Simulation summary

Task: estimate the hybrid DFT (HSE06) result for an O vacancy in a stack of monoclinic HfO2(010) between TiN(001) electrodes with 7.5 more O per nm² (4.6 Å from the electrode's outer plane at interface 1, in the monoclinic HfO2, at a site bonded to 4 Hf, 9.4×10¹³ per cm²) (remark: one site in one model; only metastable here; not checked against measurements).
Answer: formation energy at the electrode's Fermi level (against O2 molecules) 6.02 eV, scavenging energy to move this site's O into the electrode (negative if favourable) (on an inner site of the electrode's N, which is pushed towards the interface or into it) 5.44 eV, scavenging energy to move this site's O into the electrode (negative if favourable) (in a vacancy of N that the electrode already has) 1.27 eV and energy to move this site's O to the nearer interface (negative if favourable) 3.75 eV

Q: What does DFT (r2SCAN) give for an O vacancy in a stack of orthorhombic Hf0.5Zr0.5O2 between TiN(111) electrodes (8.6 Å from the electrode's outer plane at interface 2, in the orthorhombic Hf0.5Zr0.5O2, at a site bonded to 2 Hf + 1 Zr, 6.3×10¹³ per cm²) (remark: one site in one model; far spins add noise; not checked against measurements)?
A: The formation energy at the electrode's Fermi level (against O2 molecules) is 6.68 eV, the scavenging energy to move this site's O into the electrode (negative if favourable) (between the electrode's inner atoms) is 7.82 eV, the scavenging energy to move this site's O into the electrode (negative if favourable) (in a vacancy of N that the electrode already has) is 1.81 eV and the energy to move this site's O to the nearer interface (negative if favourable) is 0.84 eV.

Task: estimate the LAK result for interstitial H in a stack of monoclinic HfO2(010) between W(110) electrodes with 5.6 more O per nm² (1.3 Å from the electrode's outer plane at interface 1, 9.4×10¹³ per cm²) (remark: one site in one model; not checked against measurements).
Answer: formation energy at the electrode's Fermi level (against H2 molecules) -0.54 eV

Q: What does LAK give for the Hf site occupied by Al in a stack of amorphous HfO2 between two TaN(001) contacts (2.4 Å from the electrode's outer plane at interface 1, at a site bonded to 1 N + 6 O, 8.0×10¹³ per cm²) (remark: one site in one model; includes another atom's leaving its site; includes a wider rearrangement of the stack; not checked against measurements)?
A: The formation energy at the electrode's Fermi level (against fcc Al and hcp Hf) is 0.00 eV.

Task: estimate the LAK result for interstitial-type O defect in an electrode/dielectric/electrode stack of Ru(0001) and amorphous HfO2 (3.5 Å inside the electrode from interface 1, 10.5×10¹³ per cm²) (remark: one site in one model; not checked against measurements).
Answer: formation energy at the electrode's Fermi level (against O2 molecules) 1.10 eV

Task: estimate the DFT (r2SCAN) result for Al substituting for Ru in an amorphous SiO2 capacitor with Ru(0001) electrodes and 1.1 additional O atoms per nm² (in the electrode's outer plane at interface 1, at a site bonded to 1 O + 9 Ru, 10.5×10¹³ per cm²) (remark: one site in one model; not checked against measurements).
Answer: formation energy at the electrode's Fermi level (against fcc Al and hcp Ru) -1.70 eV

Q: What does DFT (PBEsol) give for interstitial-type O defect in an electrode/dielectric/electrode stack of Ru(0001) and amorphous Al2O3 (1.4 Å from the electrode's outer plane at interface 1, 10.5×10¹³ per cm²) (remark: one site in one model; includes a wider rearrangement of the stack; not checked against measurements)?
A: The formation energy at the electrode's Fermi level (against O2 molecules) is -2.96 eV.

Q: What does DFT (r2SCAN) give for La on Zr's site in a stack of monoclinic ZrO2(010) between TiN(001) electrodes with 5.5 more O per nm² (10.8 Å from the electrode's outer plane at interface 1, in the monoclinic ZrO2, at a site bonded to 7 O, 9.2×10¹³ per cm²) (remark: one site in one model; not checked against measurements)?
A: The formation energy at the electrode's Fermi level (against double hcp La and hcp Zr) is 1.58 eV.

Task: estimate the hybrid DFT (HSE06) result for interstitial oxygen in a stack of amorphous SiO2 sandwiched between TiN(001) electrodes with 1.7 more O atoms per nm² (6.3 Å from the electrode's outer plane at interface 1, in the amorphous SiO2, 8.6×10¹³ per cm²) (remark: one site in one model; a lone defect's would differ; only one void was searched; not checked against measurements).
Answer: formation energy at the electrode's Fermi level (against O2 molecules) 0.66 eV

Q: What does LAK give for substitutional Cl at the O site in amorphous Al2O3 between two Mo(110) electrodes (1.8 Å from the electrode's outer plane at interface 1, at a site bonded to 1 Al + 3 Mo, 8.9×10¹³ per cm²) (remark: one site in one model; includes another atom's leaving its site; includes a wider rearrangement of the stack; not checked against measurements)?
A: The formation energy at the electrode's Fermi level (against Cl2 molecules and O2 molecules) is 3.62 eV.

Q: What does hybrid DFT (HSE06) give for substitutional O_N in the a-SiO2-based stack between TaN(001) electrodes, O excess 4.0 nm⁻² (in the electrode's outer plane at interface 1, at a site bonded to 5 Ta, 8.0×10¹³ per cm²) (remark: one site in one model; not checked against measurements)?
A: The formation energy at the electrode's Fermi level (against O2 molecules and N2 molecules) is -1.81 eV.

Q: What does hybrid DFT (HSE06) give for F_i in an amorphous-SiO2 stack bounded by Mo(110) electrodes, with 1.8 more O atoms per nm² (2.8 Å inside the electrode from interface 1, 8.9×10¹³ per cm²) (remark: one site in one model; includes a wider rearrangement of the stack; not checked against measurements)?
A: The formation energy at the electrode's Fermi level (against F2 molecules) is 1.35 eV.

Q: What does DFT (r2SCAN) give for Cl-for-O substitution in the W(110)/a-SiO2/W(110) stack (excess O: 1.8 nm⁻²) (2.2 Å from the electrode's outer plane at interface 1, at a site bonded to 1 Si + 2 W, 8.8×10¹³ per cm²) (remark: one site in one model; the defect moves or rebonds away from this site; not checked against measurements)?
A: The formation energy at the electrode's Fermi level (against Cl2 molecules and O2 molecules) is 1.55 eV.

Q: What does DFT (PBEsol) give for substitutional Si at the Al site in an amorphous Al2O3 stack between W(110) electrodes with 6.2 extra O/nm² (3.1 Å from the electrode's outer plane at interface 1, in the amorphous Al2O3, at a site bonded to 4 O, 8.8×10¹³ per cm²) (remark: one site in one model; not checked against measurements)?
A: The formation energy at the electrode's Fermi level (against Si and fcc Al) is 1.16 eV.

Task: estimate the hybrid DFT (HSE06) result for the Al site occupied by La in a stack of amorphous Al2O3 between two TiN(001) contacts (8.5 Å from the electrode's outer plane at interface 1, in the amorphous Al2O3, at a site bonded to 4 O, 8.6×10¹³ per cm²) (remark: one site in one model; includes another atom's leaving its site; includes a wider rearrangement of the stack; a hybrid's energy for a metal is a doubtful reference; not checked against measurements).
Answer: formation energy at the electrode's Fermi level (against double hcp La and fcc Al) -0.35 eV

Q: What does LAK give for interstitial H in a stack of amorphous HfO2 between Ti3AlC(001) electrodes (0.9 Å from the electrode's outer plane at interface 1, 7.2×10¹³ per cm²) (remark: one site in one model; not checked against measurements)?
A: The formation energy at the electrode's Fermi level (against H2 molecules) is -0.35 eV.

Q: What does DFT (r2SCAN) give for O_i in a supercell of m-HfO2(001) between TaC(001) electrode slabs (7.9 Å from the electrode's outer plane at interface 1, in the monoclinic HfO2, 7.5×10¹³ per cm²) (remark: one site in one model; the defect moves or rebonds away from this site; includes a wider rearrangement of the stack; a lone defect's would differ; only one void was searched; not checked against measurements)?
A: The formation energy at the electrode's Fermi level (against O2 molecules) is -4.66 eV.

Q: What does LAK give for the N_O substitution in the TaN(001)/amorphous Al2O3/TaN(001) sandwich containing 4.8 extra O per nm² (8.8 Å from the electrode's outer plane at interface 1, in the amorphous Al2O3, at a site bonded to 3 Al, 8.0×10¹³ per cm²) (remark: one site in one model; a lone defect's would differ; not checked against measurements)?
A: The formation energy at the electrode's Fermi level (against N2 molecules and O2 molecules) is 4.36 eV.

Task: estimate the LAK result for a Pt vacancy in a stack of amorphous HfO2 between Pt(111) electrodes (in the electrode's outer plane at interface 1, at a site bonded to 1 O + 9 Pt, 9.9×10¹³ per cm²) (remark: one site in one model; run without spin; not checked against measurements).
Answer: formation energy at the electrode's Fermi level (against fcc Pt) 0.06 eV

Q: What does DFT (r2SCAN) give for an O vacancy in a stack of amorphous HfO2 and amorphous SiO2 between TiN(001) electrodes with 1.7 more O per nm² (9.1 Å from the electrode's outer plane at interface 1 (with the amorphous HfO2) and 3.2 Å from the boundary between the oxides, in the amorphous HfO2, at a site bonded to 4 Hf, 8.6×10¹³ per cm²) (remark: one site in one model; includes a wider rearrangement of the stack; not checked against measurements)?
A: The formation energy at the electrode's Fermi level (against O2 molecules) is 5.62 eV, the scavenging energy to move this site's O into the electrode (negative if favourable) (between the electrode's inner atoms) is 7.15 eV, the scavenging energy to move this site's O into the electrode (negative if favourable) (in a vacancy of N that the electrode already has) is 1.04 eV and the energy to move this site's O to the nearer interface (negative if favourable) is 0.93 eV.

Q: What does hybrid DFT (HSE06) give for interstitial O in a stack of orthorhombic Hf0.5Zr0.5O2 between W(001) electrodes with 6.0 more O per nm² (1.9 Å from the electrode's outer plane at interface 1, 7.5×10¹³ per cm²) (remark: one site in one model; the defect moves or rebonds away from this site; not checked against measurements)?
A: The formation energy at the electrode's Fermi level (against O2 molecules) is -3.87 eV.

Q: What does hybrid DFT (HSE06) give for interstitial H in a stack of monoclinic HfO2(010) between Mo(110) electrodes (1.2 Å from the electrode's outer plane at interface 1, 9.4×10¹³ per cm²) (remark: one site in one model; not checked against measurements)?
A: The formation energy at the electrode's Fermi level (against H2 molecules) is -0.73 eV.

Task: estimate the LAK result for N on O's site in a stack of amorphous Ta2O5 between TiN(001) electrodes with 5.2 more O per nm² (9.9 Å from the electrode's outer plane at interface 1, in the amorphous Ta2O5, at a site bonded to 2 Ta, 8.6×10¹³ per cm²) (remark: one site in one model; not checked against measurements).
Answer: formation energy at the electrode's Fermi level (against N2 molecules and O2 molecules) 3.51 eV